{"compound": "CoPdNi₁₀", "space_group": "Imm2", "method": "r²SCAN+rVV10", "density of electronic states g(E) within roughly 0.4 eV on either side of the Fermi level [states/eV per atom]": 1.315, "electron spin polarization in an energy window around E_F [%]": -77.17, "maximum spin magnetic moment on a single atom [Bohr magnetons]": 2.062}
{"compound": "La2YRh4Sb3", "space_group": "P-4m2", "system": "neutral O interstitial, 30-atom cell", "method": "PBEsol", "density of electronic states g(E) within roughly 0.4 eV on either side of the Fermi level [states/eV per atom]": 0.648}
{"compound": "Pd9NiSn2", "space_group": "P4/mmm", "system": "Al substituting for Sn, 1 in 4", "method": "r2SCAN", "density of electronic states g(E) within roughly 0.4 eV on either side of the Fermi level [states/eV per atom]": 0.794, "electron spin polarization in an energy window around E_F [%]": -28.99, "maximum spin magnetic moment on a single atom [Bohr magnetons]": 1.067}
{"compound": "Sc₃ZrCo₈", "space_group": "R3m", "system": "neutral Sc vacancy (next to 12 Co, 3 Sc and 1 Zr), 36-atom host supercell", "method": "r2SCAN", "remark": "doubtful: the cells may be in different spin or electronic states, so their differences needn't come from the stated change", "density of electronic states g(E) within roughly 0.4 eV on either side of the Fermi level [states/eV per atom]": 0.829}